r²SCAN gives orthorhombic GaRh2Zr2 (Immm) a 4p-projected electron count per Ga site in the occupied bands of 2.3 and a DOS-weighted average of E − EF over occupied Ga 4p states of -3.18 eV.
r²SCAN gives orthorhombic CoNi14Pd (Amm2) a 3d-projected electron count per Co site in the occupied bands of 7.7, a DOS-weighted average of E − EF over occupied Co 3d states of -2.92 eV, a 3d-projected electron count per Ni site in the occupied bands of 8.8, a DOS-weighted average of E − EF over occupied Ni 3d states of -2.34 eV, a 4d-projected electron count per Pd site in the occupied bands of 9.3 and a DOS-weighted average of E − EF over occupied Pd 4d states of -4.10 eV.